First-principles data

We ran PET-OMat-S (machine-learned potential) on CaZrPd2 (P4/mmm) and found that its formation energy from the elements is -0.69 eV atom⁻¹.
When SnBeSeTe (P63mc) is calculated with r²SCAN+rVV10+SOC (remark: doubtful: it includes the strain energy of another functional's geometry), the formation energy from the elements is -0.37 eV atom⁻¹.
We ran r²SCAN on BSi2Sb (I-42d) and found that its formation energy from the elements is 0.13 eV atom⁻¹.
We ran vdW-DF on ScZr2Si (I-4m2) (remark: doubtful: it includes the strain energy of another functional's geometry) and found that its formation energy from the elements is -0.28 eV atom⁻¹.
When Sr4GeTeI2 (P2/m) is calculated with PET-OMAD-S (machine-learned potential), the formation energy from the elements is -1.35 eV atom⁻¹.
We ran r²SCAN+SOC on ScInZr4N6 (C2/m) (remark: doubtful: it includes the strain energy of another functional's geometry) and found that its formation energy from the elements is -1.61 eV atom⁻¹.
We ran PBEsol on HfZr4TiSn2 (C2/m) and found that its formation energy from the elements is -0.37 eV atom⁻¹.
When IrRhZnAl (F-43m) is calculated with r²SCAN, the formation energy from the elements is -0.77 eV atom⁻¹.
We ran vdW-DF on Cs3La3TeS5 (Cm) (remark: doubtful: it includes the strain energy of another functional's geometry) and found that its formation energy from the elements is -2.09 eV atom⁻¹.
We ran SevenNet-0 (machine-learned potential) on AgInGa4Te2S2Se4 (P2) and found that its formation energy from the elements is -0.51 eV atom⁻¹.
We ran PET-MAD-S 1.6 (machine-learned potential) on FrKBr2 (R-3m) and found that its formation energy from the elements is -2.00 eV atom⁻¹.
When Ti3In (Pm-3m) is calculated with vdW-DF (remark: doubtful: it includes the strain energy of another functional's geometry), the formation energy from the elements is -0.05 eV atom⁻¹.
When KAgGeCl6 (F-43m) is calculated with r²SCAN, the formation energy from the elements is -1.11 eV atom⁻¹.
We ran SevenNet-0+D3(BJ) (machine-learned potential) on H2P2ZrO6 (P-3) and found that its formation energy from the elements is -2.18 eV atom⁻¹.
We ran PBEsol on In3Ga4P7 (R3m) and found that its formation energy from the elements is -0.29 eV atom⁻¹.
We ran optB86b-vdW on InAl4P4N (R3m) (remark: doubtful: it includes the strain energy of another functional's geometry) and found that its formation energy from the elements is -0.50 eV atom⁻¹.
When L21 MnCo2Ti is calculated with PET-OMat-S (machine-learned potential), the formation energy from the elements is -0.30 eV atom⁻¹.
We ran r²SCAN on Zr4Al (I4/m) and found that its formation energy from the elements is -0.19 eV atom⁻¹.
When SrAgZnGa (R3m) is calculated with BEEF-vdW, the formation energy from the elements is -0.26 eV atom⁻¹.
When LuMn2Si2 (I4/mmm) is calculated with PBEsol, the formation energy from the elements is -0.65 eV atom⁻¹.
When ilmenite-type zinc metatitanate (R-3) is calculated with HSE06 (remark: doubtful: it includes the strain energy of another functional's geometry), the formation energy from the elements is -2.54 eV atom⁻¹. Experiment gives it a formation enthalpy of -309.1 kcal/mol (298 K).
When AgCu (I41/amd) is calculated with SevenNet-l3i5 (machine-learned potential), the formation energy from the elements is 0.10 eV atom⁻¹.
We ran PET-OMAD-S (machine-learned potential) on W3Mo (P4/mmm) and found that its formation energy from the elements is 0.00 eV atom⁻¹.
We ran BEEF-vdW on Cs2Pb2I3Cl2Br (Amm2) and found that its formation energy from the elements is -1.45 eV atom⁻¹.